First-principles data

When Ru2PtNiAl4 [No. 99] is calculated with LAK (remark: doubtful: it includes the strain energy of another functional's geometry), the formation energy per atom is -0.82 eV per atom.
We ran r2SCAN+D3(BJ)-ATM on C5H5ClISb [P21/m] and found that its formation energy per atom is 0.08 eV per atom.